Simulation summary

Formula & Symmetry & Method & Result \\
\hline
Sc2NbRu5Si2 & P4/mbm, no. 127 & r2SCAN meta-GGA & electrons per atom (filled shells, Si 3p) 2.7; band centre from the Fermi level (filled shells, Si 3p) -4.26 eV \\
Zn4Be3Si3O12S & P-43n, no. 218 & r2SCAN meta-GGA & electron density of states mass 0.44 m_e; effective density of conduction states at 300 K 7.3e+18 per cm³; distance to the next conduction band 1.74 eV; hole mass 31 m_e; hole density of states mass 33 m_e; effective density of valence states at 300 K 4.7e+21 per cm³ \\